DFT results

Compound	Symmetry	Case	Functional	Result
CdSnGePAs	P1	-	SOGGA	E_f 0.00 eV atom⁻¹
MnZrO3	R3c	under biaxial strain of +1.5% in the (0001) plane	rigid-ion Morse (force field)	atomic volume 12.5 Å³/atom